Simulation summary

formula; space group; case; functional; remark; result
AuZn5 (001); P21/m, no. 11; thickness t = 11.3 Å; r2SCAN; -; "mean distance to the closest neighbouring atom 2.636 angstrom; z_max − z_min of the slab's atomic positions 9.834 angstrom; shortest nearest-neighbor distance 2.600 angstrom"
Mg3Y3PdGa2; P31m; Ca substituting for Y, 1 in 9; PBEsol; -; substitutional energy 0.67 eV
NbMn4P2 (001); P42/mnm, no. 136; thickness t = 7.2 Å; HSE06; doubtful: it includes the strain energy of another functional's geometry; specific surface energy 2.82 J/m^2
Y6BiSe5 (010); C2/m, no. 12; thickness t = 12.3 Å; LDA; doubtful: it includes the strain energy of another functional's geometry; specific surface energy 1.10 J/m^2
HfCoSi; Pnma, no. 62; -; HSE06; -; DOS near E_F (about ±0.4 eV) 0.487 states/eV per atom
Pd10Au2In3Bi; Pmmm; -; MGGAC; doubtful; DOS near E_F (about ±0.4 eV) 0.282 states/eV per atom
TaRh3; -; thin film exposing the (111) face, thickness of about 11 Å, with substitution of the outermost Rh by Pd; HSE06; -; electron work function 5.06 eV
BaNi2Al9; P6/mmm, no. 191; Ag substituting for Ni (Ag_Ni), 1-in-4 replacement; HSE06; -; substitutional energy 2.93 eV